Calculated properties

Q: What does r2SCAN+rVV10 on rev-vdW-DF2 geometries give for an ordered monolayer of the phosphonic acid C18H39O3P (R-PO(OH)2 → RPO3H* + ½ H2, R = octadecyl) on bare Cu(100) surface (2-molecule cell, 4.51 molecules/nm²) (remark: this kind of calculation missed its lab check; such changes were mostly too negative)?
A: The change in work function on coating is -0.86 eV.

Q: What does r2SCAN-D4//ωB97X-D3(BJ) give for the gas-phase dissociation CH2SiH3 → SiH3 + CH2 (parent molecule: silylmethyl radical) (remark: not checked against measurements)?
A: The bond dissociation energy at 0 K is 3.96 eV.

Task: estimate the a collision-limit estimate on ωB97M(2)//PBE0-D3(BJ) result for the gas-phase reaction CuCp(CO) → CuCp + CO (remark: not checked against measurements).
Answer: log10 of an upper bound on the high-pressure rate constant in s⁻¹ (200 °C) -6.9, log10 of an upper bound on the high-pressure rate constant in s⁻¹ (300 °C) -2.5 and log10 of an upper bound on the high-pressure rate constant in s⁻¹ (400 °C) 0.5

Q: What does PBEsol on HSE06 geometries give for C on Si's site next to F on O's site in alpha-quartz SiO2 (P3221) (charge 0, spin 1/2, about C1 symmetry, nucleus: O with 1 C at 1.34 Å and 1 Si at 1.60 Å, 1.34 Å from the atom with the most spin)?
A: The isotropic ¹⁷O hyperfine coupling a is -38.8 MHz, the axial ¹⁷O hyperfine coupling b (A∥ = a + 2b) is -15.4 MHz, the quadrupole coupling eQVzz/h of ¹⁷O is -9.71 MHz and the net spin on the atom (in its Voronoi cell) is 0.097 electrons.

Q: What does HSE06+rVV10 on r2SCAN+rVV10 geometries give for one Y atom on free-standing monolayer 1H-MoSe2 with one Mo vacancy (remark: not checked against measurements; leaving the opening costs more)?
A: The barrier to pass through the sheet from its deepest site is 4.31 eV.

Q: What does DFT (r2SCAN) give for ZrO2:(Ta,N) in the polar Pca2₁ phase, 12.5% cation-site Ta and 6.25% anion-site N (stress-free, one Zr28Ta4O60N4 SQS, monodomain, 1 = long axis, 3 = polarization direction with fluorite as the nonpolar reference) (remark: not checked against measurements)?
A: The elastic constant C11 is 352 GPa, the elastic constant C22 is 397 GPa, the elastic constant C33 is 398 GPa, the elastic constant C23 is 132 GPa, the elastic constant C13 is 102 GPa and the elastic constant C12 is 130 GPa.

Task: estimate the PBEsol (partly with r2SCAN force constants) + T-matrix and Boltzmann transport result for Zn on Si's site in 4H-SiC (P63mc) (4H polytype, hexagonal (h) Si site, neutral, 2 unpaired electrons, averaged over directions) (remark: the same calculation in r2SCAN missed its lab check; leaves out scattering by the defect's spin or reorientation; rough, as its electronic state depends on the k-points; sensitive to a small gap between the defect's levels).
Answer: threshold defect concentration (lowering the lattice thermal conductivity at 300 K by 10%) 1.8e+18 cm⁻³ and threshold defect concentration (lowering the lattice thermal conductivity at 300 K by 50%) 4.7e+19 cm⁻³

Task: estimate the rev-vdW-DF2 result for the reaction CHC* → CH* + C* on N-terminated ε-TaN(10-11) (remark: not checked against measurements).
Answer: reaction energy (each species adsorbed separately) 0.13 eV

Task: estimate the RPBE//rev-vdW-DF2 result for the reaction Al(Me-amd)(CH3)* → Al(CH3)* + Me-amd* on Al-terminated RuAl(100) (Me-amd: N,N'-dimethylacetamidinate).
Answer: activation barrier from the adsorbed reactant 0.45 eV

Q: What does rev-vdW-DF2 give for cyclo[C(CH2CH3)(SiH3)CHCHCHCH] adsorbed on Ni/Si-terminated NiSi(010) (axes b < a < c)?
A: The shortest bond from adsorbate Si to surface Ni is 2.30 Å, the shortest bond from adsorbate H to surface Ni is 1.58 Å, the shortest bond from adsorbate C to surface Si is 1.93 Å, the shortest bond from adsorbate C to surface Ni is 2.14 Å, the longest C-C bond length within the adsorbate is 1.56 Å and the C-Si bond length within the adsorbate is 1.92 Å.

Q: What does PBE0-D3(BJ) give for gaseous ZnH(OtBu)?
A: The Zn-H distance (centre to ligand) is 1.497 Å, the Zn-O distance (centre to ligand) is 1.764 Å, the intrinsic atomic orbital charge on the central Zn is 1.20 e and the Bader charge on the central Zn is 0.94 e.

Task: estimate the r2SCAN molecular dynamics result for the recoil ejection of SiCl from the surface of Si(100)-(2×1), with one H on each dimer atom, then modified (H replaced by Cl: 6.8 per nm²) (kick along the outward normal to the group SiCl as a whole, which has 3 Si-Si bonds to the surface and whose Si lies 1.94 Å below the highest atom, 1.18 nm² cell at 0 K, one trajectory after a recoil of 9.526 eV).
Answer: largest displacement in the slab (as the SiCl comes clear) 1.08 Å

Task: estimate the HSE06-D3(BJ)//r2SCAN+rVV10 result for the reaction Zn* + F* + Si(CH3)3(OCH3)(g) → Zn(OCH3)* + SiF(CH3)3(g) at a top Zn atom (originally bonded to 5 F) on ZnF2 surface with (110) orientation (1.65 nm^2 surface supercell) (remark: not checked against measurements).
Answer: reaction energy of the ligand's uptake -0.46 eV

Q: What does transition-state theory on HSE06-D3(BJ)//r2SCAN+rVV10 give for the reaction O-H* + HfCp(NMe2)3 → O-Hf(C5H5)(NMe2)2* + HNMe2 (HfCp(NMe2)3 = (cyclopentadienyl)tris(dimethylamido)hafnium) at a full inhibitor layer of aniline (bound by aniline + OH* → C6H6N* + H2O; 4.2 per nm²) on a-HfO2 with a surface OH coverage of 6.7 per nm² (10 Pa gas pressure, 1.19 nm² cell) (remark: not checked against measurements; a spectator ligand has slipped on or left its metal; a surface atom is drawn up, over an unknown barrier; an unconfirmed saddle; one patch of a glass that a learned potential made; with estimated vibrations)?
A: The log10 of the net rate per site in s⁻¹, ignoring competing reactions (150 °C) is -28.1, the log10 of the net rate per site in s⁻¹, ignoring competing reactions (250 °C) is -24.1 and the log10 of the net rate per site in s⁻¹, ignoring competing reactions (350 °C) is -21.4.

Task: estimate the transition-state theory on r2SCAN+rVV10 (no better than guessing on published processes) result for the initial uptake of trichloro(cyclopentadienyl)hafnium with no inhibitor on clean W(110) compared with amorphous SiO2 with an OH density of 4.1 nm⁻² (gas-phase precursor at a pressure of 10 Pa) (remark: this method missed its lab check on sticking probabilities; first steps on ideal surfaces, not a film's selectivity; one patch of a glass that a learned potential made; the slab has a lower form; this approach missed its lab check on selectivity; uptake on SiO2 may be too low; uptake on W(110) may be too high).
Answer: log10 of the uptake rate on W(110) over that on SiO2 (150 °C) 1.2, log10 of the uptake rate on W(110) over that on SiO2 (250 °C) 2.2 and log10 of the uptake rate on W(110) over that on SiO2 (350 °C) 2.8

Q: What does HSE06 on r2SCAN+rVV10 geometries give for Pca2_1 Hf0.5Zr0.5O2:Ge with 6.25% Ge on the cation sublattice and 1.56% uncompensated O vacancies on the O sublattice (zero stress, one Hf15Zr15Ge2O63 SQS supercell, coherent switching, oxygen moving across the cation planes, Pbcm pathway) (remark: not checked against measurements)?
A: The switching barrier is 176.3 meV per formula unit.

Q: What does rev-vdW-DF2 give for the reaction Mo((CH3)3CN)(NH)* → Mo((CH3)3CN)N* + H* on Mo/N-terminated β-Mo2N(001) (remark: this method missed its lab check; the program warned about an electronic state)?
A: The activation barrier from the adsorbed reactant is 1.46 eV.

Q: What does LAK on r2SCAN geometries give for SnO2 (tetragonal, P42/mnm) with 6.25% Bi occupancy of the Sn site (1.7×10²¹ cm⁻³) (regularly spaced neutral dopants, constrained to the pristine r2SCAN cell, no SO coupling) (remark: not checked against measurements; its carriers are neither clearly free nor bound)?
A: The shift of the valence band edge on doping (aligned at the host's cores) is -0.027 eV, the spectral weight kept by the valence band edge is 99 %, the share of the valence band edge on Bi is 0.0 % and the spin splitting of the valence band edge (minority minus majority) is 0.033 eV.

Task: estimate the DLPNO-CCSD(T)/CBS//B3LYP-D4 plus ωB97M-V/SMD solvation result for the aqueous cleavage of the Si-Si bond of SiH2(OH)-SiF3 (a cluster model of silicon) by OH⁻ (3 further explicit waters, etchant at 1 mol/L, associative path) (remark: this method missed its lab check).
Answer: Gibbs energy of the reactant complex relative to the separated reactants (25 °C) -25.9 kJ/mol, Gibbs energy of the first transition state relative to the separated reactants (Si-O forms and 2 H transfers, 25 °C) 29.4 kJ/mol, Gibbs energy of the first intermediate relative to the separated reactants (adduct, 25 °C) -23.0 kJ/mol, Gibbs energy of the second transition state relative to the separated reactants (Si-Si breaks, 25 °C) -15.3 kJ/mol, Gibbs energy of the second intermediate relative to the separated reactants (with the bond broken and a new group on the center, 25 °C) -53.0 kJ/mol and Gibbs energy of the third transition state relative to the separated reactants (2 Si-O bonds form and H transfer, 25 °C) -3.2 kJ/mol

Task: estimate the CCSD(T)//ωB97X-D3(BJ) result for the dissociative attachment of a free electron to WO2Cl (gas phase, products WOCl⁻ and O) (remark: not checked against measurements; some of this molecule's thresholds have a large triples correction; a ground state's spin is unsure).
Answer: thermochemical threshold energy at 0 K 5.22 eV

Task: estimate the ωB97M-V//PBE0-D3(BJ) result for the gas-phase reaction W(C2Me2)(CO)5 → W(C2Me2)(CO)4 + CO (C2Me2: 2-butyne) (remark: this method missed its lab check).
Answer: bond dissociation enthalpy at 298 K 63.5 kJ/mol, Gibbs energy of reaction at 298 K and 1 bar 20 kJ/mol, Gibbs energy of reaction at 500 K and 1 bar -9 kJ/mol and Gibbs energy of reaction at 700 K and 1 bar -37 kJ/mol

Task: estimate the DD-r2SCAN result for Os_Ga in InGaZnO4 (#10) (no cation disorder, net spin moment per supercell 2 μB in charge state +3 and 1 μB in charge state +2) (remark: such values missed their lab check).
Answer: relaxation energy (charge +3, from the geometry of charge +2) 0.99 eV, Huang Rhys factor (charge +3, from the geometry of charge +2) 26, effective phonon energy (charge +3, along the +3/+2 configuration coordinate) 32 meV, relaxation energy (charge +2, from the geometry of charge +3) 0.98 eV, Huang Rhys factor (charge +2, from the geometry of charge +3) 26 and effective phonon energy (charge +2, along the +3/+2 configuration coordinate) 33 meV

Task: estimate the optB88-vdW//rev-vdW-DF2 result for the process Al(Me-amd)(CH3)2_ad → Al(Me-amd)(CH3)_ad + CH3_ad on the Al/Co-terminated CoAl(110) slab (Me-amd: N,N'-dimethylacetamidinate) (remark: this method puts whole depositions too far uphill; a bond is so stretched that an adsorbate may be little more than its pieces).
Answer: reaction energy (each species adsorbed separately) -0.35 eV

Task: estimate the CCSD(T)//ωB97X-D3(BJ) result for dissociative ionization of gas-phase TiHCl by electron impact to give TiCl⁺ + H + 2e⁻ (remark: not checked against measurements).
Answer: thermochemical threshold energy at 0 K 9.89 eV

Q: What does ωB97M(2)//PBE0-D3(BJ) give for gaseous MoF2?
A: The energy of the broken-symmetry triplet relative to the quintet is 65.4 kJ/mol.

Q: What does LAK give for CaPd2Ge2 (#139) (r2SCAN-relaxed structure)?
A: The product ρλ of resistivity and mean free path (constant mean free path, along a) is 11.0 ×10⁻¹⁶ Ω m², the product ρλ of resistivity and mean free path (constant mean free path, along c) is 11.4 ×10⁻¹⁶ Ω m² and the product ρλ of resistivity and mean free path (constant mean free path, from the conductivity's mean over directions) is 11.2 ×10⁻¹⁶ Ω m².

Task: estimate the r2SCAN-D4//PBE0-D3(BJ) result for the gas-phase reaction C2H4 → C2H2 + H2 (remark: not checked against measurements).
Answer: reaction enthalpy at 298 K 192.5 kJ/mol

Q: What does HISS give for an O vacancy with added N near the interface of amorphous Al2O3 on amorphous InGaZnO4 (1.5 Å into the amorphous InGaZnO4 from interface 1) (remark: one site in one model; the carrier is trapped on other atoms nearby; includes a wider rearrangement of the stack; not checked against measurements)?
A: The binding energy (positive if bound) relative to a free N atom (Fermi level at the CBM of amorphous InGaZnO4) is 5.29 eV.

Task: estimate the RPBE result for In at the Cu(111)/Ta-terminated rock-salt TaN(111) coincidence interface (1 solute per 0.72 nm², 13:9 surface unit cell match, twist angle 13.9°, TaN strain -2.3% and -2.3%) (remark: the same calculation in r2SCAN missed its lab check; an idealized interface, with no sites tried inside the TaN; the partner has distorted; the conductor would break within itself first).
Answer: Rice-Wang change in the work of separation per solute atom (negative if embrittling) (solute on the TaN fracture surface) -0.69 eV

Q: What does RPBE//rev-vdW-DF2 give for the (100) facet of δ-Ni2Si (b < a < c setting), Ni-terminated, with adsorbed SiF (cell cross-section 1.05 nm^2) (remark: not checked against measurements)?
A: The mean formation energy per adsorbate (1.0 per nm², against HF(g), SiH4(g) and H2(g)) is -1.69 eV, the mean formation energy per adsorbate (3.8 per nm², against HF(g), SiH4(g) and H2(g)) is -1.61 eV, the mean formation energy per adsorbate (5.7 per nm², against HF(g), SiH4(g) and H2(g)) is -1.65 eV, the mean formation energy per adsorbate (7.6 per nm², against HF(g), SiH4(g) and H2(g)) is -1.61 eV, the mean formation energy per adsorbate (9.6 per nm², against HF(g), SiH4(g) and H2(g)) is -1.46 eV and the mean formation energy per adsorbate (11.5 per nm², against HF(g), SiH4(g) and H2(g)) is -1.23 eV.

Q: What does one-shot HSE06 on r2SCAN+rVV10 orbitals and geometries give for a free-standing (0001)-cut membrane of corundum-structured Ga2O3 (R-3c) comprising 6 cationic layers (Miller indices referred to a 5.0 × 5.0 × 13.4 Å cell, clean surface) (remark: not checked against measurements; the k-mesh can miss a band edge)?
A: The electron affinity (from the bulk band edge, mean of both faces) is 3.42 eV.

Task: estimate the transition-state theory on r2SCAN+rVV10 result for RuO4 adsorbed on Mo(110), with half a layer of O in threefold hollows (2×1) (1.12 nm² cell, gas at 10 Pa) (remark: not checked against measurements; includes a rearrangement of the surface; the adsorbed molecule has a nearly broken bond).
Answer: log10 of the equilibrium fractional coverage by the intact molecule, ignoring reactions (250 °C) 0.0